Simulation summary

1T-TiSe2 in P-3m1, No. 164 / vdW-DF-C09 / density of states within about 0.4 eV of the Fermi level: 0.339 states/eV per atom
tetragonal LaBa4O5(100) in I4, No. 79, 8.5 Å thick layer / SevenNet-l3i5 (machine-learned potential) / surface energy: 0.24 J/m²
CrPt5 in Cm / MS-PBEl / density of states within about 0.4 eV of the Fermi level: 1.084 states/eV per atom / spin polarisation near the Fermi level: 29.53 % / largest spin moment on one atom: 2.758 μB
tetragonal Zn6CdMgS8 in P-42m, No. 111 / r2SCAN / calculated widest gap near the Fermi level: 2.595 eV / calculated gap between filled and empty levels: 2.595 eV
rhombohedral AlIn2ScN4(11-20) in R3m, No. 160, 4.7 Å thick layer / WC / work function: 4.26 eV
CdClI, 2D sheet / PBEsol / ionization potential: 6.39 eV
monoclinic Pb3S2Se in C2/c, No. 15 / r2SCAN / volume: 27.6 Å³ per atom
PbRuTeO6 in P312, (11-20) surface, 5.3 Å film / PBEsol / net magnetic moment: 0.00 μB per atom
cubic Pb2K2O3 in I2_13, No. 199, Cl_{O} center, 1 out of 12 / r²SCAN+rVV10 / calculated widest gap near the Fermi level: 1.188 eV / calculated gap between filled and empty levels: 0.000 eV
monoclinic At2Br in C2, No. 5 / HSE06+D3(BJ) (remark: doubtful: it includes the strain energy of another functional's geometry) / formation energy: -0.45 eV per atom
AsP, Ge_{As} center in a sheet, 25% Ge substitution / HSE06 (remark: doubtful) / calculated widest gap near the Fermi level: 0.811 eV / net spin moment of the cell: 0.500 μB / largest spin moment on one atom: 0.119 μB
tetragonal Au9PdPt2 in P4/mmm, No. 123, neutral V_{Au} center (site 1 of 4), periodic cell with 24 atoms / r²SCAN+SOC / density of states within about 0.4 eV of the Fermi level: 0.457 states/eV per atom
tetragonal In3PtMg12 in P4/mmm, No. 123, neutral V_{In} center (site 1 of 2), pure-element reservoirs, 32-atom supercell / r²SCAN+D3(BJ)+SOC (remark: doubtful: it includes the strain energy of another functional's geometry) / formation energy: 1.71 eV
HfPdAgAl in F-43m, (110) surface, 13.6 Å film / HSE06 / calculated band gap: 0.00 eV
tetragonal VZrSb in I4/mmm, No. 139 / PBEsol / calculated band gap: 0.00 eV
tetragonal PtCuSrGe2 in I-4m2, No. 119 / PBEsol / formation energy: -0.58 eV per atom